Computed values

formula & system & functional & remark & result \\
\hline
reaction hfac* + HI* → Hhfac* + I* on Ru(0001) & Hhfac: hexafluoroacetylacetone (enol), hfac: hexafluoroacetylacetonate & harmonic transition-state theory on RPBE//rev-vdW-DF2 & a lower minimum lies just before the saddle & log10 k_fwd (s⁻¹ per site, unit coverages) at 200 °C 12.1; log10 k_fwd (s⁻¹ per site, unit coverages) at 300 °C 12.0; log10 k_fwd (s⁻¹ per site, unit coverages) at 400 °C 11.9 \\
the reaction CH2CCCCH* → CHCCCCH* + H* on Mo(110) & - & harmonic transition-state theory on r2SCAN+rVV10//rev-vdW-DF2 & the same calculation in rev-vdW-DF2 missed its lab check on barriers & base-10 logarithm of the forward reaction rate constant in s⁻¹ at 200 °C 9.3; base-10 logarithm of the forward reaction rate constant in s⁻¹ at 300 °C 9.9; base-10 logarithm of the forward reaction rate constant in s⁻¹ at 400 °C 10.3; 300 °C reverse rate constant per site at unit coverages, log10(k/s⁻¹) 3.7 \\
Rh(acac)2* → Rh(acac)* + acac* on Rh(211) & acac: acetylacetonate & harmonic transition-state theory on optB88-vdW//rev-vdW-DF2 & the same calculation in rev-vdW-DF2 missed its lab check on barriers & base-10 logarithm of the forward reaction rate constant in s⁻¹ at 200 °C 9.5; base-10 logarithm of the forward reaction rate constant in s⁻¹ at 300 °C 10.1; base-10 logarithm of the forward reaction rate constant in s⁻¹ at 400 °C 10.6; 300 °C reverse rate constant per site at unit coverages, log10(k/s⁻¹) 7.1 \\
the reaction CC(O)O* → CO2* + C* on Ir(211) & - & harmonic transition-state theory on rev-vdW-DF2 & this method missed its lab check on barriers & base-10 logarithm of the forward reaction rate constant in s⁻¹ at 200 °C 3.1; base-10 logarithm of the forward reaction rate constant in s⁻¹ at 300 °C 5.1; base-10 logarithm of the forward reaction rate constant in s⁻¹ at 400 °C 6.4; 300 °C reverse rate constant per site at unit coverages, log10(k/s⁻¹) 3.8 \\